## amorphous SiO2 film surface with an areal OH density of 4.1/nm², reaction Mo(CO)6 → Mo(CO)5* + CO at a full inhibitor layer of benzotriazole (bound by benzotriazole + OH* → C6H4N3* + H2O; 2.1 per nm²), less one molecule per cell,, 1.45 nm² cell, gas at 10 Pa
transition-state theory on r2SCAN+rVV10 results
remark: not checked against measurements; one patch of a glass that a learned potential made; the reference layer relaxed to a lower form; the slab has a lower form; with estimated vibrations
log10(r_net / s⁻¹) per site at 150 °C, competing reactions neglected: -9.0
log10(r_net / s⁻¹) per site at 250 °C, competing reactions neglected: -7.3
log10(r_net / s⁻¹) per site at 350 °C, competing reactions neglected: -6.0